First-principles data

trigonal Mg3La3Cu3As5P (P31m, no. 157) was studied in AM05 (remark: doubtful: it includes the strain energy of another functional's geometry), where its mixing enthalpy with respect to P3m1 MgLaCuP2 and P3m1 MgLaCuAs2 equals 4.583 meV/atom.